Task: estimate the r²SCAN+rVV10 result for an unsupported 8-cation-layer (011) slab cleaved from ferroelectric o-Hf0.5Zr0.5O2 (Pca21) (1×2 slab, polar along c, layer-by-layer Hf/Zr ordering, each 75 Å² cell carrying 1 added F⁻ on its positive face and 1 F in place of O on its negative face) (remark: not checked against measurements).
Answer: Δd_7,8/d_bulk (cation layers counted from the positive-polarization face) -13.3 %

Q: What does DFT-r2SCAN give for an O atom (bonded to 2 In and 1 Ga; 2.57 Å from the defect) at an O vacancy holding one H (charge +1; as H on metal; the missing O was bonded to 3 In and 1 Zn; nearest metals In at 2.0 Å, In at 2.2 Å, Zn at 2.3 Å, In at 2.4 Å and Zn at 3.2 Å) in amorphous In-Ga-Zn oxide (In:Ga:Zn = 4:1:1) (remark: such values missed their lab check; a learned potential made the glass)?
A: The ¹⁷O C_Q is 5.05 MHz and the EFG tensor asymmetry is 0.78.

Task: estimate the r²SCAN+rVV10 result for the reaction 1/2 F2(g) → F(surface) on diamond (100) surface, initially bare with (2×1) symmetric dimers, with 4.0 × 10¹⁴ F atoms/cm² adsorbed (1.01 nm² supercell) (remark: this method missed its lab check on metals; r2SCAN+rVV10's magnetism here may be an artefact).
Answer: mean energy change of the reaction on going from zero to this coverage -3.97 eV and mean energy of reaction for raising the coverage from 2.0 per nm² to this value -3.97 eV

Q: What does dielectric-dependent r²SCAN hybrid on r²SCAN geometries give for Na interstitial at the Si-core 90° basal Shockley partial dislocation in SiC [P63mc] (4H polytype, Burgers vector 1/3⟨1-100⟩, line along ⟨11-20⟩, glide plane (0001), core structure: glide set, with the double-period reconstruction, one defect per 12.3 Å of line) (remark: the same calculation in r2SCAN missed its lab check in Si)?
A: The binding energy to the dislocation in charge state +1 (positive = attractive) is 1.92 eV.

Task: estimate the HSE06 on r²SCAN geometries result for an O atom (bonded to 3 In and 1 Ga; 2.89 Å from the defect) at an O vacancy holding one H (charge +1; as H on metal; the missing O was bonded to 4 In; nearest metals In at 2.2 Å, In at 2.3 Å, In at 2.4 Å, In at 2.5 Å and In at 3.7 Å) in amorphous indium gallium oxide with an atomic In:Ga ratio of 1:1 (remark: such values missed their lab check; a learned potential made the glass).
Answer: ¹⁷O C_Q 2.80 MHz

Q: What does DD-PBE0 give for one added water molecule (whole or as two hydroxyls) in amorphous In-Ga oxide (In:Ga = 3:1) (at a site beside a void where it rests at charge 0 as two hydroxyls, with O bonded to In at 2.15 Å, In at 2.24 Å, In at 2.39 Å, and O bonded to In at 2.24 Å, In at 2.27 Å, Fermi level at the conduction band minimum, against water vapour) (remark: a learned potential made the glass; not checked against measurements, and a related check on crystals missed; without dispersion; one site in one model)?
A: The formation energy in charge state 0 is -0.61 eV.

Task: estimate the r²SCAN+SOC result for tin phosphide (SnP) [I4mm] (r²SCAN geometry).
Answer: ballistic conductance per unit area across the (001) plane 0.219 ×10¹⁵ S/m², ballistic conductance per unit area across the (100) plane 0.775 ×10¹⁵ S/m², ballistic conductance per unit area across the (110) plane 0.671 ×10¹⁵ S/m², ballistic conductance per unit area across the (101) plane 0.660 ×10¹⁵ S/m² and ballistic conductance per unit area across the (111) plane 0.626 ×10¹⁵ S/m²

Q: What does rev-vdW-DF2//r²SCAN+rVV10 give for the removal of one surface atom as TiBr3(g) on initially clean TiN(100) after adsorption of 11.2 Br atoms per nm² (0.71 nm² supercell) (remark: not checked against measurements; a rebuilt layer, which a real surface needn't reach; an upper bound)?
A: The removal energy at the easiest site found, with any ligands taken from the surface is 1.90 eV.

Task: estimate the rev-vdW-DF2 result for the elementary step CH3NCH2* → CH3NCH* + H* on β-Mo2N(001) (Mo/N termination) (remark: not checked against measurements).
Answer: reaction energy for separately adsorbed reactants and products -0.07 eV

Q: What does DD-RSH-CAM give for iridium replacing silicon (Ir_Si) in α-quartz SiO2 [P3221]?
A: The nearest-neighbour Ir–O distance, charge state -1 is 1.93 angstrom, the displacement of Ir from the lattice site in charge state -1 is 0.04 angstrom, the nearest-neighbour Ir–O distance, charge state -2 is 1.98 angstrom, the displacement of Ir from the lattice site in charge state -2 is 0.13 angstrom, the nearest-neighbour Ir–O distance, charge state -4 is 2.08 angstrom and the displacement of Ir from the lattice site in charge state -4 is 1.18 angstrom.

Task: estimate the PBE0-D3(BJ) result for the gas-phase reaction TaCl4(hmds) → TaCl4 + hmds (hmds: bis(trimethylsilyl)amido).
Answer: d(Ta-N) to the leaving ligand in the reactant 1.905 angstrom, total Wiberg-Mayer bond order to the leaving ligand 1.27, k_rel (relaxed force constant) of the bond undergoing dissociation 391 N/m, Bader fragment charge of the leaving ligand before dissociation -0.32 e and unrelaxed electronic dissociation energy 522 kJ mol⁻¹

Q: What does r²SCAN+rVV10//rev-vdW-DF2 give for the reaction AlH3F* → AlH3* + F* on Al-terminated RuAl(100) (remark: the same calculation in rev-vdW-DF2 missed its lab check)?
A: The barrier height from the adsorbed reactant to the transition state is 1.04 eV.

Task: estimate the r²SCAN+rVV10 result for a single Cu adatom on one layer of pseudomorphic Pd on Cu(111) (remark: the adatom is metastable, as it's lower once it enters or rearranges the surface; the adatom is partly embedded, or the surface buckles under it; the added element's arrangement is assumed).
Answer: shortest distance to an Pd atom at the most stable adsorption site 2.51 angstrom, height above the topmost atom of the clean surface at the most stable adsorption site 2.17 angstrom, Bader charge at the most stable site 0.21 e and magnitude of the Hirshfeld atomic spin population N↑ − N↓ of the adatom at the minimum-energy site 0.00 μ_B

Task: estimate the PBEsol (partly with r²SCAN force constants) + T-matrix and Boltzmann transport result for interstitial Na in zinc-blende GeSi [F-43m] (ordered model, charge +1, no free-carrier scattering, 1e20 defects/cm³) (remark: the same calculation in r2SCAN missed its lab check on dopants that give free carriers; the real, disordered material conducts heat much less well).
Answer: mean inverse phonon lifetime at 0.5 THz from defect-induced force-constant changes alone 0.0039 ns⁻¹, mean inverse phonon lifetime at 1 THz from defect-induced force-constant changes alone 0.071 ns⁻¹, mean inverse phonon lifetime at 1.5 THz from defect-induced force-constant changes alone 0.46 ns⁻¹, mean inverse phonon lifetime at 2 THz from defect-induced force-constant changes alone 3.5 ns⁻¹, mean inverse phonon lifetime at 3 THz from defect-induced force-constant changes alone 59 ns⁻¹ and mean inverse phonon lifetime at 4 THz from defect-induced force-constant changes alone 84 ns⁻¹

Task: estimate the HSE06 ΔSCF on r²SCAN+rVV10 geometries result for a Cl atom (in ClMoO2; bonded to Mo; accepting an H bond from O) of the adsorbed product of the step O-H* + MoO2Cl2 → O-MoO2Cl* + HCl on hydroxylated monoclinic ZrO2(001), with 7.5 bridging OH per nm² (coverage 0.93 per nm²) (remark: its lab check passed, but had no case like this; the product may have lower forms).
Answer: Cl 2p3/2 core ionization energy (relative to the vacuum level of the surface with no adsorbate, calibrated using one experimental peak) 203.57 eV

Task: estimate the rev-vdW-DF2 result for Ti(CH3)2 adsorbed on the Al-terminated Al3Ti(110) surface (remark: this method missed its lab check).
Answer: formation energy relative to Ti(s), CH4(g) and H2(g) 0.57 eV